First-principles data

At the r2SCAN level, the Zn(As) defect in La2Pt3As [No. 69] (substitution level 1/6) shows a substitution energy E_sub of 1.61 eV.

At the r2SCAN level, the Hf(Cr) defect (14-fold site) in delta-elemental chromium (substitution level 1/32) shows a substitution energy E_sub of 1.48 eV.

According to PBEsol, the Rb(Ba) defect in rhombohedral double perovskite Ba2BiTaO6 (substitution level 1/6) has a substitution energy E_sub of 3.42 eV.

At the vdW-DF-cx level, the K(Sr) defect in Sr6TiO8 [No. 225] (substitution level 1/12) (remark: doubtful: it includes the strain energy of another functional's geometry) shows a substitution energy E_sub of 4.30 eV.